| compound | space group | system | functional | remark | result |
|---|---|---|---|---|---|
| diamond (carbon) | - | substitutional Ni, 1E20 defects/cc, defect charge +2, free-carrier scattering off | PBEsol (partly with r2SCAN force constants) + T-matrix and Boltzmann transport | the same calculation in r2SCAN missed its lab check on dopants that give free carriers; from a small supercell, whose images affect the defect strongly | lattice thermal conductivity at 300 K with a boundary scattering length of 20 nm 64.3 W m-1 K-1; lattice thermal conductivity at 300 K with a boundary scattering length of 100 nm 175 W m-1 K-1; lattice thermal conductivity at 300 K with a boundary scattering length of 1000 nm 341 W m-1 K-1 |
| silicon (Si) | - | substitutional Ni, defect charge -1, spin moment 1 μB, 1×10²⁰ defects per cm³, phonon-electron scattering not included | r2SCAN + T-matrix and Boltzmann transport | this method missed its lab check on dopants that give free carriers; leaves out scattering by the defect's spin or reorientation; rough, as its electronic state depends on the k-points; sensitive to a small gap between the defect's levels | lattice thermal conductivity at 300 K with a boundary scattering length of 20 nm 11.6 W m-1 K-1; lattice thermal conductivity at 300 K with a boundary scattering length of 100 nm 19.7 W m-1 K-1; lattice thermal conductivity at 300 K with a boundary scattering length of 1000 nm 26.3 W m-1 K-1 |
| monoclinic hafnium oxide | P21/c, No. 14 | substitutional P impurity at the O site, three-coordinate oxygen site with phosphorus relaxed off center, charge state -1, without electron-phonon scattering, orientationally averaged | r2SCAN + T-matrix and Boltzmann transport | this method missed its lab check on dopants that give free carriers; the defect's scattering is probably a little low; the host's anharmonic force constants fit less well than usual | κph (T = 300 K, n_def = 1 × 10¹⁷ cm⁻³) 13.0 W m-1 K-1; lattice thermal conductivity κL (300 K, 1e18 defects/cm³) 13.0 W m-1 K-1; phononic thermal conductivity at 300 K with 1 × 10¹⁹ defects per cubic centimetre 12.6 W m-1 K-1; 300 K lattice thermal conductivity at a defect density of 1E20 cm-3 10.1 W m-1 K-1; κL at 300 K with 1 × 10²¹ defects/cm³ 5.17 W m-1 K-1 |
| zinc-blende GaSb | F-43m | S on Sb's site, charge +1, no free-carrier scattering, 1e20 defects/cm³ | PBEsol (partly with r2SCAN force constants) + T-matrix and Boltzmann transport | the same calculation in r2SCAN missed its lab check on dopants that give free carriers; the host's gap nearly or wholly closes in this functional | κL (300 K, defect mass perturbation only) 23.7 W m-1 K-1 |
| β-silicon nitride | - | substitutional Sr impurity at the Si site, Sr relaxed into a vacancy–Sr_i-like complex with q = -2, phonon–electron scattering omitted, directional avg. | HSE06 (partly with r2SCAN force constants) + T-matrix and Boltzmann transport | the same calculation in r2SCAN missed its lab check on dopants that give free carriers; the defect's scattering is probably a little low; this method makes the pure crystal's conductivity far too high | κph (T = 300 K, n_def = 1 × 10¹⁷ cm⁻³) 203 W m-1 K-1; lattice thermal conductivity κL (300 K, 1e18 defects/cm³) 193 W m-1 K-1; phononic thermal conductivity at 300 K with 1 × 10¹⁹ defects per cubic centimetre 147 W m-1 K-1; 300 K lattice thermal conductivity at a defect density of 1E20 cm-3 62.3 W m-1 K-1 |
| gallium arsenide (GaAs) | - | substitutional Ti impurity at the Ga site, charge 0, 1 unpaired e⁻, defect conc. 1E20/cm³ | r2SCAN + T-matrix and Boltzmann transport | this method missed its lab check; leaves out scattering by the defect's spin or reorientation | κL (300 K, defect mass perturbation only) 40.6 W m-1 K-1; κL (300 K, defect IFC perturbation only) 27.2 W m-1 K-1 |
| wurtzite ZnO | P63mc | V on Zn's site, charge +1, 2 unpaired electrons, no free-carrier scattering, 1e20 defects/cm³, averaged over directions | r2SCAN + T-matrix and Boltzmann transport | this method missed its lab check on dopants that give free carriers; leaves out scattering by the defect's spin or reorientation | κL (300 K, defect mass perturbation only) 47.3 W m-1 K-1 |
| rutile tin dioxide | P42/mnm, No. 136 | substitutional Se impurity at the O site, charge q = 0, with off-site relaxation of Se, n_def = 1×10²⁰ cm⁻³, avg. over directions | PBEsol (partly with r2SCAN force constants) + T-matrix and Boltzmann transport | the same calculation in r2SCAN missed its lab check | lattice thermal conductivity at 300 K with a boundary scattering length of 20 nm 8.64 W m-1 K-1; lattice thermal conductivity at 300 K with a boundary scattering length of 100 nm 14.2 W m-1 K-1; lattice thermal conductivity at 300 K with a boundary scattering length of 1000 nm 20.7 W m-1 K-1 |